transition-state theory on HSE06-D3(BJ)//r2SCAN+rVV10 with a ωB97M-V cluster correction run on α-cristobalite SiO2(101) with 4.9 single silanols per nm², reaction O-AlMe(OiPr)* + N2H4 → O-Al(OiPr)(NHNH2)* + CH4 (co-reactant's ligand exchange; following O-H* + AlMe2(OiPr) → O-AlMe(OiPr)* + CH4; the grafted Al is bonded to one O and one OH of the surface), 1.63 nm² cell (remark: r2SCAN+rVV10 missed its lab check on barriers) finished: base-10 logarithm of the forward reaction rate (s⁻¹ per vacant site) for the gaseous reactant at 1 Torr and 100 °C = -8.3, base-10 logarithm of the forward reaction rate (s⁻¹ per vacant site) for the gaseous reactant at 1 Torr and 200 °C = -6.3, base-10 logarithm of the forward reaction rate (s⁻¹ per vacant site) for the gaseous reactant at 1 Torr and 300 °C = -4.9, base-10 logarithm of the forward reaction rate (s⁻¹ per vacant site) for the gaseous reactant at 1 Torr and 400 °C = -4.0, log10(k/s⁻¹) from the adsorbed state at 100 °C = -8.0, log10(k/s⁻¹) from the adsorbed state at 200 °C = -3.7
transition-state theory on HSE06-D3(BJ)//r2SCAN+rVV10 run on Si(100)-(2×1), with one H on each dimer atom, etch step F2(g) → 2 F (together on a further Si), with the surface's Si-Si and Si-H parted, and Si-H formed (the first reaction of F2 near the Si-Si dimer bond of (*Si)2(*SiH)SiF), 1.18 nm² cell (remark: r2SCAN+rVV10 missed its lab check on barriers; another bond may react more easily; the saddle may be that of another motion) finished: log10 of the rate per vacant site in s⁻¹ for barrier crossing from the gas phase, 1 Torr and 25 °C = 3.2, log10 of the rate per vacant site in s⁻¹ for barrier crossing from the gas phase, 1 Torr and 250 °C = 3.4, log10 of the rate per vacant site in s⁻¹ for barrier crossing from the gas phase, 1 Torr and 600 °C = 3.7
transition-state theory on RPBE//r2SCAN+rVV10 run on H/Ge(110), reaction GaCH3(g) + H* → GaH(CH3)* (insertion in a surface bond) at a surface Ge atom, cell cross-section 1.36 nm² parallel to the surface (remark: not checked against measurements) finished: log₁₀ of the rate of crossing the barrier from the gas, per free site, in s⁻¹, at p = 1 Torr and T = 300 °C = -3.0, log₁₀ of the rate of crossing the barrier from the gas, per free site, in s⁻¹, at p = 1 Torr and T = 400 °C = -2.2, log₁₀ of the rate of crossing the barrier from the gas, per free site, in s⁻¹, at p = 1 Torr and T = 500 °C = -1.6